- BaCl6NaPu in P-31c, trigonal: r²SCAN+rVV10 total magnetic moment per atom 0.56 μ_B/atom
- Lu4O12Zr3 in P-1, triclinic: r2SCAN first-order pressure coefficient of the electronic gap -1.7 meV/GPa, calculated dE_g/d ln V 0.31 eV, calculated V(∂Eg^dir/∂V) 0.19 eV, hydrostatic bulk modulus 180 GPa
- scandium monoantimonide (ScSb) in Pm-3m, cubic: r2SCAN total DOS at the Fermi energy calculated with SOC 0.72 per eV per atom
- LiRbS3Ti in C2/c, monoclinic: r²SCAN + spin-orbit coupling SOC-induced valence-band spin splitting 0.00 meV, coefficient α of the SOC-induced valence-band spin splitting 0.00 eV Å, conduction-electron spin splitting 0.00 meV, coefficient α of the linear-in-k spin splitting in the conduction band 0.00 eV Å
- H2INa3 in Immm, orthorhombic: r²SCAN shifted to the HSE06 gap n∞ 1.76, electronic part of the relative permittivity (εel) 3.10, real refractive index (589 nm) 1.81, birefringence in the long-wavelength limit 0.009, refractive-index anisotropy at 589 nm 0.010, V-number 22
- Be2Cl8NpRb in R-3, rhombohedral: r²SCAN+rVV10 shifted to the HSE06 gap direct absorption edge (α = 1 μm⁻¹) 5.14 eV, calculated absorption threshold measured from the band-gap energy 1.26 eV, direct absorption edge (α = 10 μm⁻¹) 5.27 eV, α at 589 nm (direct transitions only) 0.00 per μm, photovoltaic efficiency limit of a 0.5 μm film from direct optical transitions 0.0 %
- C8H6ClF3N2O4 in P-1, triclinic: r²SCAN+rVV10 EFG Vzz (Cl) -0.97 ×10²¹ V/m², (Vxx − Vyy)/Vzz at the Cl site 0.66, modulus of the chlorine nuclear quadrupole coupling e²Qq/h 1.92 MHz, highest ν_NQR(Cl) 1.03 MHz
- Ga2HfSc in P4/mmm, tetragonal: r2SCAN ρλ product along the least favorable axis 14.6 ×10⁻¹⁶ Ω m², transport spin polarization Pt -2 %
- Li2O7Ru2Sr in I4/mmm, tetragonal: r2SCAN energy offset ΔE to the next same-spin valence band 0.00 eV
- HScSn in P-6m2, hexagonal: r2SCAN ωp 5.62 eV, RMS Fermi velocity 9.49 ×10⁵ m/s, ρ0 × λ 15.1 ×10⁻¹⁶ Ω m², lowest Drude plasma frequency 2.62 eV, largest principal plasma frequency 6.63 eV, figure of merit ρλ along the optimal transport axis 10.9 ×10⁻¹⁶ Ω m²
- Ca2CuPd4Sb3 in P-4m2, tetragonal: r2SCAN elastic stiffness C11 120 GPa, elastic stiffness C12 55.4 GPa, elastic stiffness C13 90.4 GPa, elastic stiffness C33 132 GPa, elastic stiffness C44 14.8 GPa, elastic stiffness C66 11.6 GPa
- Y5ZrSb6 in C2/m: r²SCAN+rVV10 CIELAB lightness 70, a* value 0.00, b* value 1, CIELAB chroma C* 1